First-principles data

Task: estimate the DFT (PBEsol) result for copper indium ditelluride (#166) (remark: doubtful).
Answer: lattice constant c 20.23 Å